r2SCAN+D3(BJ) run on Ta₃B₂ (No. 127), substitutional vanadium on the tantalum site (12-fold site), 1 in 18 finished: density of states within about 0.4 eV of the Fermi energy = 0.268 states/eV per atom
AM05 run on MgHgI2 (R-3m), (11-20) surface, 12.3 Å film finished: ionisation energy = 4.34 eV
WC run on YInI₆, neutral yttrium vacancy (VY) in a sheet, 32-atom cell, from the pure elements (remark: doubtful: it includes the strain energy of another functional's geometry) finished: energy of formation = 8.06 eV
TASK run on MgCdS₂(010) surface (No. 26), 14.1 Å film finished: ionisation energy = 6.66 eV
mBEEF run on Pt₆PbAl (No. 123) finished: mean atomic volume = 15.4 Å³ per atom
HSE06 run on PdAuBi₄(010) surface (No. 14), 6.8 Å film (remark: doubtful) finished: density of states within about 0.2 eV of the Fermi energy = 0.477 states/eV per atom
SevenNet-l3i5 (machine-learned potential) run on Ru₃Co(0001) surface (No. 194), 6.2 Å film finished: surface energy = 2.80 J/m2
PBEsol run on Nb14VSn (P4/mmm), Ta substituting for Nb (site 3 of 5), 1 in 28 finished: density of states within about 0.4 eV of the Fermi energy = 1.141 states/eV per atom
HSE06 run on Pb2CdSe2Te (P-3m1), (10-10) surface, 11.1 Å film finished: ionisation energy = 5.25 eV
r²SCAN run on Ag₁₂AlGa₅ (No. 189) finished: ρ_calc = 9.215 g/cm³, ⟨dNN⟩ = 2.741 Å, mean Al–neighbor distance (11 nearest neighbors) = 2.789 Å, mean Ga–neighbor distance (11 nearest neighbors) = 2.824 Å
HSE06 run on Zr₈MoWGe₆ (No. 121) finished: theoretical bandgap energy = 0.00 eV
r2SCAN+SOC run on HfCoGe₂ (No. 129), substitutional tungsten on the hafnium site (WHf), 1 in 8 finished: density of states within about 0.4 eV of the Fermi energy = 0.483 states/eV per atom
r²SCAN run on TlGeSbBr₆ (No. 149) finished: mean atomic volume = 36.4 Å³ per atom
HISS run on Sc₅CoNi₄(110) surface (No. 123), 4.4 Å film (remark: doubtful) finished: work function φ = 3.40 eV
MACE-MPA-0 (machine-learned potential) run on MgHg2Zn2Se5 (I-4m2), In substituting for Zn, 1 in 10 finished: substitutional energy = 0.48 eV
HSE06 run on MgCdZn2S4 (I-42m), Cu substituting for Zn, 1 in 8 (remark: doubtful: it includes the strain energy of another functional's geometry) finished: substitutional energy = 2.37 eV
PET-OMat-S (machine-learned potential) run on CdHgZn2S4 (P-42m), Au substituting for Zn, 1 in 8 finished: substitutional energy = 2.28 eV
r²SCAN run on SrCo₂Ga₂(100) surface (No. 129), 8.3 Å film (remark: doubtful) finished: net magnetization = 0.30 μB/atom
EAM (force field) run on CsCl-type CoAl finished: isotropic shear modulus μ (Hill approximation) = 30.34 GPa, Young's modulus (Voigt–Reuss–Hill average) = 84.51 GPa, elastic tensor component C11 = 140.6 GPa, elastic tensor component C12 = 126.8 GPa, elastic tensor component C44 = 71.42 GPa, Hill-averaged Poisson ratio = 0.393; vs experiment: Young's modulus 300 GPa
optPBE-vdW run on La₂Sc₂Bi₂P(100) surface (No. 139), 12.1 Å film (remark: doubtful: it includes the strain energy of another functional's geometry) finished: surface energy = 0.82 J/m2
LDA run on Ca4GaP (P4/mmm) finished: elastic tensor component C33 = 83.77 GPa, elastic tensor component C44 = 15.56 GPa, Hill-averaged Poisson ratio = 0.275
PBEsol run on Cd₂Zn₃S₂Se₃ (No. 160) (remark: without LO-TO splitting) finished: ω_max(Γ) = 322 cm^-1
LDA run on Ca₂MgPt₇P₃ (No. 119), neutral magnesium self-interstitial (Mgᵢ), 26-atom cell finished: density of states within about 0.4 eV of the Fermi energy = 0.316 states/eV per atom
r²SCAN run on Ag₇Cu(110) surface (No. 123), 8.1 Å film finished: work function φ = 4.08 eV
r²SCAN run on RuRh₃ (No. 139), neutral ruthenium-on-rhodium antisite defect (RuRh) (site 1 of 2), 32-atom cell, Rh-rich finished: energy of formation = -0.03 eV
r²SCAN run on TaRh2 (Cmcm) finished: density of states within about 0.2 eV of the Fermi energy = 0.619 states/eV per atom
GAM run on VW2Ge3Si3 (I4mm), (110) surface, 4.6 Å film finished: density of states within about 0.2 eV of the Fermi energy = 0.614 states/eV per atom
r²SCAN run on ZrTi₂Nb₆(001) surface (No. 12), 14.0 Å film finished: surface energy = 2.16 J/m2
r²SCAN run on WP2 (Cmc21), Mn substituting for W, 1 in 12 finished: density of states within about 0.4 eV of the Fermi energy = 0.181 states/eV per atom, spin polarisation in the vicinity of the Fermi level = 1.94 %, net spin magnetic moment per cell = 1.268 μ_B, maximum atom-resolved spin moment = 1.747 μ_B
PBEsol run on SrGaSi (No. 109), substitutional barium on the strontium site (BaSr), 1 in 10 finished: substitutional energy = 0.21 eV
BEEF-vdW run on YTi₂Co₃(110) surface (No. 123), 4.2 Å film finished: density of states within about 0.2 eV of the Fermi energy = 0.994 states/eV per atom
r²SCAN run on BaAgHgGa₃ (No. 194) finished: density of states within about 0.4 eV of the Fermi energy = 0.340 states/eV per atom, isotropic shear modulus μ (Hill approximation) = 25.35 GPa, Young's modulus (Voigt–Reuss–Hill average) = 65.91 GPa, Γ-point frequency of the computational cell's topmost phonon branch = 185.4 cm^-1, Hill-averaged Poisson ratio = 0.300, polycrystalline P-wave velocity = 3.328 km/s